Relaxed structures from a DFT study of Ru on Al's site in Ga3AlP4 (P-43m)

They can include metastable forms and reference structures, such as a clean host or a free molecule. Learned potentials proposed many of the starting structures, and made any amorphous part.

A periodic cell (Al5Ga18P24Ru, charge -1), relaxed in r2SCAN:
48
Lattice="-5.4595 -5.4595 5.4595 -5.4595 5.4595 5.4595 -5.4595 0 -10.9189" pbc="T T T"
Ga -8.273 0.006 -8.101
P -6.828 1.377 -6.818
Ga -8.241 -2.788 -5.457
Al -5.465 0.006 -5.451
Ga -8.179 2.79 -5.49
P -9.673 -4.238 -4.23
P -6.86 -1.371 -4.115
P -9.564 1.429 -4.11
Ga -10.901 -2.796 -2.796
Ga -8.204 0.03 -2.753
Ga -5.478 -2.714 -2.739
Ga -2.696 0.01 -2.687
Ga -10.953 2.803 -2.746
P -6.844 -4.092 -1.386
P -9.557 -1.375 -1.399
P -4.12 -1.351 -1.369
P -14.914 -1.239 -1.437
P -12.276 1.38 -1.391
P -6.824 1.369 -1.363
P -9.551 4.112 -1.361
Ga -8.191 -2.715 -0.002
Al -10.915 0.005 -0.027
Al -5.468 0.003 0.027
Ga -8.19 2.741 -0.001
P -9.536 -4.092 1.385
P -12.263 -1.351 1.369
P -6.825 -1.379 1.399
P -1.459 -1.231 1.431
P -9.557 1.369 1.362
P -4.108 1.379 1.39
P -6.829 4.114 1.358
Ga -10.904 -2.714 2.736
Ga -13.685 0.011 2.685
Ga -5.43 2.801 2.743
Ga -5.476 -2.796 2.792
Ga -8.178 0.03 2.751
P -9.523 -1.37 4.112
P -4.145 -1.377 4.141
P -6.816 1.427 4.11
P -6.711 -4.235 4.227
Al -10.914 0.008 5.45
Ga -8.141 -2.787 5.454
Al -5.46 0.028 5.459
Ga -8.197 2.794 5.489
Ru -5.459 5.222 5.452
P -6.775 -1.379 6.776
P -9.548 1.378 6.818
Ga -8.105 0.007 8.098

A periodic cell (Al5Ga18P24Ru, charge -1, atomic moments summing to 1.4 μB), relaxed in r2SCAN:
48
Lattice="-5.4595 -5.4595 5.4595 -5.4595 5.4595 5.4595 -5.4595 0 -10.9189" pbc="T T T"
P -6.849 1.375 -6.828
Al -5.484 0.006 -5.473
Ga -8.206 2.783 -5.484
Ga -8.217 -2.782 -5.446
P -9.562 -4.199 -4.097
P -6.842 -1.371 -4.105
P -9.56 1.396 -4.108
Ga -10.899 -2.779 -2.756
Ga -13.615 -0.016 -2.757
Ga -2.754 0.006 -2.76
Ga -10.935 2.78 -2.752
Ga -5.466 -2.721 -2.727
Ga -8.201 0.014 -2.748
P -9.556 -1.364 -1.378
P -4.106 -1.352 -1.371
P -12.274 1.373 -1.383
P -6.825 1.365 -1.37
P -9.551 4.103 -1.356
P -6.806 -4.085 -1.342
Ga -8.191 -2.716 -0.002
Al -10.92 0.008 -0.009
Al -5.462 0.007 0.01
Ru -0.003 -0.001 -0.002
Ga -8.19 2.729 -0.001
P -9.575 -4.086 1.339
P -12.275 -1.353 1.37
P -6.825 -1.367 1.378
P -1.363 -1.263 1.361
P -9.554 1.366 1.369
P -4.105 1.373 1.38
P -6.829 4.104 1.354
Ga -10.915 -2.722 2.724
Ga -8.18 0.015 2.745
Ga -5.444 2.78 2.748
Ga -5.479 -2.78 2.753
Ga -13.626 0.006 2.756
Ga -2.765 -0.017 2.755
P -6.822 -4.196 4.095
P -9.541 -1.368 4.101
P -4.12 -1.395 4.117
P -6.819 1.395 4.106
Ga -8.165 -2.779 5.44
Al -10.897 0.008 5.471
Al -5.461 0 5.46
Ga -8.172 2.784 5.481
P -6.801 -1.395 6.801
P -9.53 1.376 6.825
P -9.558 -1.264 9.558

A periodic cell (Al5Ga18P24Ru, charge +1), relaxed in r2SCAN:
48
Lattice="-5.4595 -5.4595 5.4595 -5.4595 5.4595 5.4595 -5.4595 0 -10.9189" pbc="T T T"
P -6.839 1.372 -6.82
Ga -8.196 -2.736 -5.502
Al -5.472 -0.013 -5.457
Ga -8.205 2.728 -5.433
P -9.616 -4.148 -4.152
P -6.846 -1.39 -4.107
P -9.56 1.346 -4.099
P -4.094 1.352 -4.093
Ga -10.956 -2.735 -2.738
Ga -8.191 -0.021 -2.733
Ga -2.741 -0.035 -2.738
Ga -10.89 2.728 -2.745
Ga -5.465 2.71 -2.732
P -9.559 -1.391 -1.38
P -4.116 -1.374 -1.375
P -6.831 1.348 -1.371
P -12.288 1.369 -1.389
P -9.561 4.091 -1.367
Ga -8.197 -2.753 -0.01
Al -10.924 -0.012 -0.02
Al -5.473 -0.01 0.004
Ru -0.018 -0.007 -0.002
Ga -8.197 2.71 -0.01
P -6.837 4.093 1.349
P -12.279 -1.375 1.359
P -6.837 -1.392 1.363
P -9.562 1.348 1.353
P -4.111 1.371 1.374
Ga -5.442 -2.736 2.716
Ga -13.655 -0.037 2.718
Ga -8.204 -0.021 2.714
Ga -2.737 0.025 2.728
Ga -10.929 2.71 2.712
Ga -5.508 2.732 2.728
P -6.783 -4.147 4.135
P -9.552 -1.387 4.087
P -4.097 -1.368 4.076
P -6.838 1.347 4.082
P -12.303 1.353 4.071
P -4.151 4.138 4.138
Al -10.927 -0.013 5.437
Ga -8.195 2.724 5.417
Ga -8.202 -2.735 5.48
Al -5.47 -0.005 5.451
P -6.844 -1.366 6.826
P -9.561 1.368 6.807
P -6.8 4.126 6.775
Ga -8.201 0.026 8.175

A periodic cell (Al5Ga18P24Ru, charge +3), relaxed in r2SCAN with forces of up to 0.10 eV/Å left:
48
Lattice="-5.4595 -5.4595 5.4595 -5.4595 5.4595 5.4595 -5.4595 0 -10.9189" pbc="T T T"
P -6.739 -1.272 -9.579
P -9.533 -1.352 -6.83
P -6.832 1.392 -6.829
Ga -8.166 -2.715 -5.506
Al -5.477 -0.005 -5.447
Ga -8.168 2.708 -5.404
P -9.622 -4.131 -4.129
P -6.832 -1.382 -4.078
P -9.55 1.345 -4.099
Ga -10.959 -2.704 -2.724
Ga -8.185 -0.023 -2.721
Ga -2.75 -0.02 -2.74
Ga -13.617 0.06 -2.735
Ga -10.853 2.707 -2.727
Ga -5.465 2.708 -2.737
P -9.547 -1.39 -1.372
P -4.105 -1.351 -1.359
P -12.264 1.387 -1.377
P -6.826 1.362 -1.369
P -9.557 4.125 -1.367
Ga -8.191 -2.749 -0.001
Al -10.9 -0.005 -0.011
Al -5.481 -0.007 0.01
Ga -8.188 2.703 0
P -9.551 -4.093 1.37
P -6.833 -1.392 1.372
P -12.273 -1.348 1.36
P -9.552 1.362 1.367
P -4.117 1.388 1.374
P -6.831 4.128 1.361
Ga -5.414 -2.703 2.726
Ga -13.63 -0.021 2.738
Ga -8.197 -0.022 2.718
Ga -2.759 0.055 2.73
Ga -10.92 2.708 2.729
Ga -5.525 2.718 2.719
P -6.764 -4.122 4.129
P -9.55 -1.379 4.08
P -6.826 1.35 4.095
P -12.286 1.363 4.087
Al -10.903 -0.001 5.449
Ga -8.214 2.704 5.394
Ru -5.465 -5.444 5.458
Ga -8.215 -2.714 5.502
Al -5.461 -0.009 5.457
P -6.846 -1.35 6.832
P -9.548 1.392 6.829
P -9.643 -1.265 9.579

A periodic cell (Al5Ga18P24Ru, charge +3, atomic moments summing to 1.4 μB), relaxed in r2SCAN with forces of up to 0.10 eV/Å left:
48
Lattice="-5.4595 -5.4595 5.4595 -5.4595 5.4595 5.4595 -5.4595 0 -10.9189" pbc="T T T"
P -6.763 -1.3 -9.612
Ga -8.207 0.069 -8.168
P -9.538 -1.359 -6.836
P -6.83 1.387 -6.808
Ga -8.155 -2.704 -5.504
Al -5.466 0 -5.439
Ga -8.172 2.719 -5.392
P -9.606 -4.119 -4.142
P -6.829 -1.376 -4.086
P -9.549 1.349 -4.093
Ga -2.764 -0.041 -2.754
Ga -10.967 -2.706 -2.711
Ga -8.178 -0.019 -2.717
Ga -10.84 2.713 -2.71
Ga -5.462 2.713 -2.725
P -6.831 -4.086 -1.379
P -9.54 -1.385 -1.372
P -4.112 -1.355 -1.361
P -12.272 1.384 -1.378
P -6.826 1.36 -1.366
P -9.552 4.117 -1.354
Ga -8.191 -2.752 0
Al -10.9 -0.005 -0.016
Al -5.482 -0.007 0.014
Ga -8.187 2.705 -0.001
P -6.83 4.12 1.349
P -9.551 -4.088 1.375
P -12.264 -1.352 1.362
P -6.84 -1.388 1.373
P -9.549 1.361 1.362
P -4.113 1.386 1.378
Ga -5.409 -2.707 2.708
Ga -13.619 -0.04 2.746
Ga -8.202 -0.019 2.715
Ga -10.922 2.71 2.716
Ga -5.538 2.719 2.703
P -6.777 -4.124 4.149
P -9.553 -1.375 4.084
P -6.827 1.35 4.09
Al -10.915 0.002 5.435
Ga -8.206 2.712 5.389
Ru -5.464 -5.439 5.464
Ga -8.227 -2.704 5.499
Al -5.458 0.004 5.456
P -6.841 -1.355 6.833
P -9.551 1.383 6.81
Ga -8.166 0.07 8.158
P -9.627 -1.29 9.619

A periodic cell (Al5Ga18P24Ru, charge -3), relaxed in r2SCAN:
48
Lattice="-5.4595 -5.4595 5.4595 -5.4595 5.4595 5.4595 -5.4595 0 -10.9189" pbc="T T T"
P -6.888 1.343 -6.847
Al -5.511 0.005 -5.499
Ga -8.23 2.807 -5.523
Ga -8.245 -2.859 -5.425
P -9.567 -4.292 -4.103
P -6.861 -1.371 -4.118
P -9.587 1.407 -4.127
Ga -10.885 -2.857 -2.785
Ga -13.602 -0.1 -2.768
Ga -8.221 0.028 -2.773
Ga -2.776 0.026 -2.794
Ga -10.989 2.804 -2.768
Ga -5.484 -2.71 -2.723
P -9.565 -1.363 -1.399
P -4.111 -1.349 -1.385
P -12.282 1.336 -1.396
P -6.829 1.364 -1.387
P -9.56 4.094 -1.36
P -6.793 -4.075 -1.31
Ga -8.197 -2.689 -0.006
Al -10.927 -0.004 -0.016
Al -5.472 -0.001 0.003
Ru -0.014 -0.006 -0.009
Ga -8.198 2.725 -0.009
P -9.61 -4.074 1.294
P -1.362 -1.216 1.339
P -6.838 4.095 1.343
P -12.286 -1.353 1.37
P -6.831 -1.36 1.386
P -4.115 1.34 1.379
P -9.571 1.366 1.37
Ga -10.915 -2.71 2.709
Ga -2.796 -0.1 2.749
Ga -5.51 -2.858 2.764
Ga -13.622 0.026 2.772
Ga -8.179 0.031 2.754
Ga -5.409 2.806 2.754
P -6.831 -4.289 4.079
P -4.154 -1.457 4.135
P -9.539 -1.368 4.101
P -6.813 1.409 4.109
Ga -8.152 -2.855 5.403
Al -10.89 0.006 5.482
Al -5.471 -0.034 5.45
Ga -8.167 2.808 5.507
P -6.784 -1.457 6.765
P -9.507 1.343 6.828
P -9.576 -1.209 9.568

A periodic cell (Al5Ga18P24Ru, charge -3, atomic moments summing to 1.3 μB), relaxed in r2SCAN:
48
Lattice="-5.4595 -5.4595 5.4595 -5.4595 5.4595 5.4595 -5.4595 0 -10.9189" pbc="T T T"
P -6.816 1.348 -6.85
Al -5.457 0.016 -5.475
Ga -8.192 2.76 -5.53
Ga -8.24 -2.78 -5.413
P -9.641 -4.202 -4.193
P -6.83 -1.335 -4.103
P -9.562 1.404 -4.112
Ga -10.866 -2.785 -2.791
Ga -5.47 -2.691 -2.72
Ga -13.628 -0.057 -2.747
Ga -8.199 0.042 -2.746
Ga -2.69 0.056 -2.687
Ga -10.98 2.762 -2.743
P -6.828 -4.075 -1.355
P -4.091 -1.353 -1.36
P -14.991 -1.307 -1.384
P -9.559 -1.336 -1.372
P -12.301 1.352 -1.36
P -6.813 1.388 -1.368
P -9.552 4.108 -1.375
Ga -8.19 -2.683 -0.002
Al -10.934 0.009 -0.003
Al -5.45 0.01 0.003
Ga -8.192 2.756 -0.001
P -9.551 -4.075 1.354
P -12.289 -1.355 1.36
P -6.822 -1.336 1.37
P -1.39 -1.311 1.382
P -9.569 1.387 1.366
P -4.081 1.352 1.358
P -6.83 4.106 1.373
Ga -10.911 -2.692 2.718
Ga -2.752 -0.057 2.744
Ga -8.182 0.042 2.742
Ga -13.687 0.056 2.683
Ga -5.402 2.762 2.741
Ga -5.511 -2.784 2.786
P -4.13 -1.387 4.129
P -9.55 -1.336 4.101
P -6.82 1.404 4.111
P -6.734 -4.201 4.186
Ga -8.137 -2.781 5.408
Al -10.925 0.015 5.475
Al -5.461 -0.007 5.459
Ga -8.189 2.759 5.528
Ru -5.462 5.311 5.459
P -6.79 -1.389 6.788
P -9.564 1.347 6.849

A periodic cell (Al5Ga18P24Ru, charge -2, atomic moments summing to 0.7 μB), relaxed in r2SCAN:
48
Lattice="-5.4595 -5.4595 5.4595 -5.4595 5.4595 5.4595 -5.4595 0 -10.9189" pbc="T T T"
P -6.852 1.377 -6.834
Al -5.487 0.018 -5.475
Ga -8.199 2.811 -5.508
Ga -8.253 -2.815 -5.432
P -9.631 -4.266 -4.176
P -6.861 -1.359 -4.12
P -9.576 1.435 -4.118
Ga -10.881 -2.815 -2.799
Ga -8.213 0.042 -2.765
Ga -10.972 2.815 -2.751
Ga -5.479 -2.697 -2.733
Ga -2.729 0.043 -2.736
P -6.817 -4.071 -1.352
P -9.564 -1.355 -1.401
P -4.114 -1.334 -1.382
P -14.95 -1.229 -1.426
P -12.281 1.374 -1.389
P -6.829 1.381 -1.376
P -9.555 4.119 -1.363
Ga -8.195 -2.689 -0.007
Al -10.923 0.013 -0.021
Al -5.47 0.013 0.01
Ga -8.195 2.751 -0.006
P -9.573 -4.07 1.341
P -6.828 -1.357 1.389
P -12.277 -1.337 1.369
P -1.432 -1.225 1.409
P -9.562 1.382 1.363
P -4.107 1.372 1.375
P -6.834 4.119 1.351
Ga -10.911 -2.697 2.721
Ga -13.659 0.043 2.721
Ga -5.416 2.813 2.736
Ga -5.505 -2.814 2.781
Ga -8.179 0.043 2.75
Ga -2.812 -0.025 2.795
P -9.53 -1.357 4.106
P -4.153 -1.403 4.14
P -6.814 1.434 4.104
P -6.761 -4.258 4.158
Ga -8.135 -2.809 5.416
Ru -5.464 5.281 5.446
Al -10.903 0.019 5.463
Al -5.465 0.016 5.452
Ga -8.186 2.815 5.494
P -6.774 -1.403 6.766
P -9.534 1.379 6.819
Ga -8.115 -0.022 8.11

A periodic cell (Al5Ga18P24Ru, charge -2, atomic moments summing to 2 μB), relaxed in r2SCAN:
48
Lattice="-5.4595 -5.4595 5.4595 -5.4595 5.4595 5.4595 -5.4595 0 -10.9189" pbc="T T T"
P -6.818 1.355 -6.844
Al -5.457 0.011 -5.476
Ga -8.207 2.735 -5.506
Ga -8.219 -2.747 -5.431
P -9.59 -4.129 -4.127
P -6.818 -1.346 -4.098
P -9.561 1.373 -4.097
Ga -10.891 -2.748 -2.758
Ga -5.461 -2.709 -2.72
Ga -8.194 0.016 -2.736
Ga -2.706 0.037 -2.711
Ga -10.966 2.739 -2.743
P -6.824 -4.082 -1.353
P -4.084 -1.363 -1.362
P -9.56 -1.342 -1.359
P -12.303 1.355 -1.355
P -6.818 1.375 -1.367
P -9.555 4.097 -1.374
Ga -8.191 -2.704 -0.002
Al -10.938 0.008 0.005
Al -5.445 0.008 -0.005
Ga -8.191 2.745 -0.001
P -9.556 -4.083 1.352
P -12.296 -1.364 1.362
P -6.821 -1.344 1.357
P -9.563 1.376 1.366
P -4.077 1.356 1.353
P -6.825 4.096 1.371
Ga -10.92 -2.711 2.719
Ga -13.672 0.037 2.707
Ga -8.187 0.016 2.733
Ga -2.708 -0.045 2.705
Ga -5.414 2.74 2.741
Ga -5.487 -2.749 2.755
P -6.788 -4.129 4.124
P -4.101 -1.369 4.1
P -9.562 -1.345 4.096
P -6.819 1.372 4.095
P -4.128 4.122 4.127
Ga -8.16 -2.748 5.426
Al -10.925 0.011 5.474
Al -5.461 -0.011 5.459
Ga -8.173 2.734 5.502
Ru -5.462 5.454 5.46
P -6.819 -1.37 6.817
P -9.562 1.355 6.841
P -6.795 4.118 6.792
Ga -8.212 -0.044 8.211

A periodic cell (Al5Ga18P24Ru, atomic moments summing to 0.7 μB), relaxed in r2SCAN:
48
Lattice="-5.4595 -5.4595 5.4595 -5.4595 5.4595 5.4595 -5.4595 0 -10.9189" pbc="T T T"
Ga -8.228 0.02 -8.147
P -6.827 1.378 -6.82
Ga -8.206 -2.748 -5.478
Al -5.462 0.002 -5.454
Ga -8.182 2.764 -5.462
P -9.63 -4.168 -4.183
P -6.843 -1.374 -4.106
P -9.553 1.395 -4.102
P -4.083 1.362 -4.079
Ga -10.924 -2.754 -2.761
Ga -5.468 -2.729 -2.738
Ga -8.193 0.008 -2.74
Ga -2.714 -0.007 -2.707
Ga -10.917 2.77 -2.742
P -6.839 -4.097 -1.385
P -9.551 -1.379 -1.383
P -4.114 -1.357 -1.369
P -14.977 -1.286 -1.383
P -12.276 1.379 -1.385
P -6.824 1.363 -1.363
P -9.551 4.106 -1.363
Ga -8.19 -2.736 -0.002
Al -10.913 0.002 -0.018
Al -5.467 0.001 0.018
Ga -8.189 2.731 -0.002
P -12.266 -1.357 1.367
P -6.829 -1.381 1.382
P -1.402 -1.282 1.382
P -9.553 1.364 1.361
P -4.105 1.378 1.383
P -6.829 4.107 1.361
Ga -10.912 -2.728 2.735
Ga -13.666 -0.008 2.702
Ga -8.187 0.007 2.737
Ga -5.462 2.769 2.738
Ga -5.455 -2.755 2.758
P -9.541 -1.37 4.104
P -4.116 -1.363 4.113
P -6.827 1.395 4.1
P -6.756 -4.167 4.183
Ga -8.176 -2.746 5.473
Al -10.92 0.005 5.452
Al -5.462 0.02 5.46
Ga -8.195 2.766 5.46
Ru -5.461 5.364 5.457
P -6.807 -1.363 6.805
P -9.552 1.379 6.819
Ga -8.151 0.02 8.145

A periodic cell (Al5Ga18P24Ru, charge +2, atomic moments summing to 0.7 μB), relaxed in r2SCAN:
48
Lattice="-5.4595 -5.4595 5.4595 -5.4595 5.4595 5.4595 -5.4595 0 -10.9189" pbc="T T T"
P -6.835 1.369 -6.825
Ga -8.175 -2.729 -5.514
Al -5.474 -0.015 -5.452
Ga -8.186 2.716 -5.42
P -9.624 -4.143 -4.147
P -6.846 -1.391 -4.101
P -9.557 1.344 -4.104
P -4.097 1.356 -4.092
Ga -10.958 -2.725 -2.725
Ga -8.187 -0.021 -2.728
Ga -2.763 -0.05 -2.749
Ga -10.872 2.72 -2.74
Ga -5.465 2.708 -2.733
P -9.553 -1.391 -1.38
P -4.128 -1.372 -1.37
P -12.276 1.366 -1.388
P -6.832 1.353 -1.373
P -9.561 4.098 -1.365
Ga -8.197 -2.754 -0.01
Al -10.912 -0.012 -0.02
Al -5.486 -0.01 0.004
Ru -0.018 0.001 -0.001
Ga -8.197 2.707 -0.01
P -6.839 4.102 1.348
P -12.272 -1.373 1.353
P -6.839 -1.395 1.364
P -9.562 1.352 1.354
P -4.123 1.371 1.375
Ga -5.437 -2.728 2.707
Ga -13.636 -0.052 2.732
Ga -8.208 -0.022 2.707
Ga -2.756 0.04 2.733
Ga -10.93 2.707 2.712
Ga -5.528 2.726 2.72
P -6.774 -4.14 4.134
P -9.551 -1.387 4.082
P -4.094 -1.378 4.076
P -6.84 1.344 4.085
P -12.3 1.356 4.071
P -4.18 4.138 4.139
Al -10.925 -0.014 5.434
Al -5.468 -0.007 5.449
Ga -8.216 2.71 5.398
Ga -8.223 -2.728 5.494
P -6.844 -1.372 6.827
P -9.564 1.364 6.812
P -6.775 4.125 6.772
Ga -8.179 0.042 8.168

A periodic cell (Al11Ga36P48Ru, charge -1, atomic moments summing to 1.3 μB), relaxed in r2SCAN:
96
Lattice="5.4595 10.9189 5.4595 5.4595 5.4595 -10.9189 -5.4595 10.9189 -5.4595" pbc="T T T"
P 1.333 17.617 -15.034
Ga -0.021 13.69 -13.669
P 1.372 15.008 -12.279
Ga 2.731 13.638 -10.92
Al 0.001 16.364 -10.919
Ga 2.733 19.109 -10.921
P 4.097 9.517 -9.561
P 1.369 12.268 -9.559
P -1.365 15.002 -9.552
P 4.095 15.009 -9.556
P 1.363 17.74 -9.558
P 4.095 20.48 -9.559
Ga 5.48 8.125 -8.214
Ga 2.74 10.893 -8.198
Ga 0.002 13.633 -8.188
Ga 5.463 13.643 -8.188
Ga 2.731 16.375 -8.189
Ga -0.004 19.099 -8.188
Ga 5.461 19.11 -8.194
Ga 2.731 21.842 -8.189
P 4.094 6.811 -6.815
P 1.368 9.543 -6.825
P 6.825 9.543 -6.84
P -1.356 12.27 -6.826
P 4.099 12.271 -6.827
P 1.362 15.01 -6.826
P 6.823 15.014 -6.833
P 4.099 17.738 -6.827
P 9.564 17.65 -6.807
P 1.363 20.47 -6.83
P 6.831 20.468 -6.831
P 4.095 23.207 -6.827
Ga -2.743 8.226 -5.484
Ga 2.733 8.174 -5.458
Al 0 10.905 -5.459
Al 5.473 10.911 -5.463
Ga 2.731 13.64 -5.463
Al 5.463 16.37 -5.461
Ga 2.732 19.101 -5.462
Ga 8.204 19.058 -5.487
Al 5.465 21.83 -5.477
Ga 2.723 24.554 -5.455
Ga -2.763 13.577 -5.438
Ga 8.222 13.704 -5.435
Al -0.007 16.365 -5.448
P 1.361 6.81 -4.09
P -1.36 9.549 -4.088
P 4.095 9.553 -4.098
P 1.361 12.281 -4.098
P 6.834 12.295 -4.103
P -1.385 14.996 -4.097
P 4.09 15.01 -4.097
P 9.579 15.114 -4.093
P 1.358 17.748 -4.093
P 6.819 17.736 -4.097
P 4.114 20.462 -4.115
Ga 2.722 5.434 -2.72
Ga -0.002 8.179 -2.728
Ga -2.719 10.92 -2.718
Ga 2.729 10.916 -2.73
Ga -0.002 13.649 -2.727
Ga 5.458 13.643 -2.727
Ga -2.721 16.386 -2.722
Ga 2.729 16.381 -2.729
Ga 8.171 16.366 -2.714
Ga 5.462 19.096 -2.735
Ga 0.025 19.155 -2.705
Ga 2.747 21.822 -2.749
P 1.358 4.058 -1.363
P -1.36 6.809 -1.361
P 4.093 6.811 -1.361
P 1.363 9.55 -1.366
P -1.352 12.285 -1.353
P 4.093 12.279 -1.364
P 1.361 15.02 -1.364
P 4.096 17.741 -1.364
P -1.358 17.769 -1.359
P 1.372 20.554 -1.352
P 6.807 15.003 -1.346
Al 0 5.425 0
Ga 2.731 8.183 0.003
Al -0.001 10.917 -0.001
Al 5.457 10.91 0.002
Ga 2.727 13.651 0.001
Al 0.002 16.398 0.002
Al 5.445 16.367 0.008
Ru -0.002 21.818 -0.015
P 1.348 12.287 1.346
P 1.359 6.813 1.357
P 4.088 9.553 1.361
P 6.822 12.273 1.36
P 4.09 15.006 1.376
P 1.362 17.769 1.357
Ga 2.719 10.931 2.717
Ga 5.433 13.592 2.748
Ga 2.72 16.383 2.72

A periodic cell (Al11Ga36P48Ru, charge +1), relaxed in r2SCAN:
96
Lattice="5.4595 10.9189 5.4595 5.4595 5.4595 -10.9189 -5.4595 10.9189 -5.4595" pbc="T T T"
Ga 0.02 13.66 -13.65
Ga 2.726 16.364 -13.65
P 1.362 15.022 -12.279
Ga 2.739 8.188 -10.887
Al 0.004 10.928 -10.914
Ga 2.735 13.654 -10.916
Al 0.001 16.382 -10.909
Ga 2.731 19.108 -10.92
Al 5.459 21.831 -10.917
Ru 5.467 27.275 -10.908
P 4.095 9.568 -9.551
P 1.363 12.296 -9.554
P -1.371 15.022 -9.551
P 4.09 15.026 -9.552
P 1.364 17.752 -9.557
P 4.093 20.476 -9.552
P 6.82 23.202 -9.556
Ga 2.729 5.497 -8.19
Ga -0.004 8.202 -8.184
Ga 5.435 8.188 -8.195
Ga 2.727 10.933 -8.185
Ga 8.183 10.924 -8.193
Ga -2.732 10.958 -8.189
Ga 0.001 13.662 -8.188
Ga 5.454 13.654 -8.196
Ga 2.725 16.387 -8.186
Ga 5.46 19.109 -8.187
Ga 2.728 21.841 -8.191
P 4.098 6.829 -6.817
P 6.827 9.545 -6.84
P 1.365 9.563 -6.829
P -1.359 12.289 -6.819
P 4.098 12.294 -6.824
P 1.364 15.023 -6.818
P 6.816 15.023 -6.825
P 4.093 17.751 -6.822
P 1.365 20.478 -6.827
P 6.838 20.46 -6.819
P 4.092 23.215 -6.832
Ga 2.733 2.743 -5.461
Al 0.002 5.469 -5.454
Ga 2.729 8.203 -5.457
Al 0.008 10.924 -5.456
Al 5.461 10.92 -5.471
Ga -2.736 13.649 -5.482
Ga 2.728 13.652 -5.457
Ga 8.189 13.657 -5.486
Al -0.014 16.379 -5.456
Al 5.448 16.382 -5.458
Ga 2.723 19.109 -5.46
Ga -2.735 8.201 -5.438
P -4.153 12.237 -4.153
P 1.364 6.837 -4.096
P -1.363 9.563 -4.096
P 4.1 9.563 -4.094
P 1.362 12.293 -4.094
P 6.834 12.296 -4.104
P -1.382 15.005 -4.089
P 4.091 15.019 -4.092
P 9.592 15.067 -4.137
P 1.354 17.755 -4.083
P 6.813 17.751 -4.098
P 4.076 20.48 -4.087
Ga 0.03 2.729 -2.719
Ga -2.725 5.465 -2.724
Ga 2.732 5.474 -2.731
Ga 0.001 8.195 -2.723
Ga 5.46 8.192 -2.73
Ga 2.732 10.927 -2.732
Ga -0.003 13.649 -2.727
Ga 5.456 13.649 -2.734
Ga 2.726 16.382 -2.729
Ga -0.028 19.117 -2.727
P 1.366 4.109 -1.363
P -1.363 6.829 -1.362
P 4.094 6.834 -1.361
P 1.365 9.567 -1.369
P -1.374 12.286 -1.372
P 4.095 12.291 -1.364
P 1.365 15.017 -1.365
P 6.83 15.02 -1.38
P -1.362 17.742 -1.362
P 4.083 17.756 -1.365
P 1.318 20.529 -1.325
Al 0.002 5.471 0.003
Ga 2.722 8.195 -0.005
Al 0.002 10.923 0.004
Al 5.459 10.921 -0.009
Ga 2.73 13.649 0.002
P 1.364 6.834 1.365
P 4.092 9.563 1.358
P 1.377 12.289 1.379
P 6.819 12.291 1.355
P 4.099 15 1.38
Ga 2.737 10.902 2.739
P 4.166 12.22 4.167

A periodic cell (Al11Ga36P48Ru, charge -2, atomic moments summing to 2 μB), relaxed in r2SCAN:
96
Lattice="5.4595 10.9189 5.4595 5.4595 5.4595 -10.9189 -5.4595 10.9189 -5.4595" pbc="T T T"
P 1.362 15.008 -12.303
Ga 2.719 13.646 -10.933
Al -0.003 16.361 -10.936
Ga 2.733 19.107 -10.922
P 4.095 9.536 -9.559
P 1.361 12.27 -9.566
P -1.366 15.004 -9.555
P 4.099 15.003 -9.563
P 1.359 17.734 -9.563
P 4.097 20.471 -9.554
Ga 5.499 8.154 -8.216
Ga 2.734 10.901 -8.2
Ga -0.01 13.624 -8.188
Ga 5.472 13.647 -8.181
Ga 2.734 16.369 -8.196
Ga -0.003 19.098 -8.19
Ga 5.466 19.102 -8.191
Ga 2.728 21.833 -8.183
Ga 5.414 24.578 -8.212
P 4.099 6.812 -6.837
P 1.364 9.545 -6.827
P 6.827 9.559 -6.824
P -1.375 12.272 -6.821
P 4.098 12.27 -6.825
P 1.361 15.003 -6.835
P 6.844 15.002 -6.824
P 4.104 17.725 -6.827
P 1.363 20.461 -6.823
P 6.826 20.472 -6.831
P 4.088 23.186 -6.807
Ga 2.732 8.164 -5.471
Al -0.016 10.901 -5.463
Al 5.464 10.905 -5.453
Ga 2.731 13.639 -5.464
Al 0.008 16.365 -5.457
Al 5.482 16.361 -5.461
Ga 2.745 19.097 -5.461
Ga 8.217 19.07 -5.5
Al 5.457 21.814 -5.47
Ga -2.756 13.614 -5.422
Ga 8.217 13.658 -5.414
Ga 2.716 24.543 -5.447
P 1.355 6.811 -4.101
P -1.383 9.548 -4.099
P 4.086 9.544 -4.1
P -4.133 12.237 -4.136
P 1.358 12.274 -4.103
P 6.807 12.269 -4.087
P -1.362 15.019 -4.095
P 4.098 15.002 -4.098
P 9.589 15.04 -4.127
P 1.375 17.728 -4.114
P 6.84 17.728 -4.102
P 4.112 20.458 -4.102
Ga -2.756 10.953 -2.758
Ga 8.212 16.326 -2.753
Ga 2.719 5.442 -2.726
Ga -0.013 8.187 -2.742
Ga 2.724 10.91 -2.727
Ga -0.002 13.648 -2.728
Ga 5.46 13.637 -2.715
Ga -2.714 16.387 -2.716
Ga 2.737 16.373 -2.733
Ga 0.048 19.118 -2.704
Ga 5.473 19.083 -2.746
Ga 2.709 21.786 -2.708
P 1.361 4.077 -1.367
P -1.364 6.814 -1.366
P 4.095 6.811 -1.363
P 1.358 9.544 -1.363
P -1.358 12.281 -1.36
P 4.094 12.266 -1.357
P 1.366 15.011 -1.365
P 4.113 17.726 -1.373
P -1.355 17.752 -1.358
P 6.82 14.998 -1.348
P 1.334 20.499 -1.331
Al -0.001 5.436 -0.002
Ga 2.739 8.188 0.012
Al 0.001 10.925 -0.001
Al 5.46 10.901 0.02
Ga 2.729 13.643 0.005
Al 0.004 16.384 0.001
Al 5.45 16.354 -0.004
Ga 2.708 19.117 -0.046
Ru 0.003 21.819 0.001
P 1.361 6.815 1.36
P 4.097 9.543 1.382
P 1.36 12.278 1.357
P 6.82 12.267 1.378
P 4.091 15.012 1.364
P 1.36 17.754 1.358
Ga 2.717 16.379 2.715
Ga 2.76 10.951 2.758
Ga 5.422 13.609 2.756
P 4.138 12.231 4.136
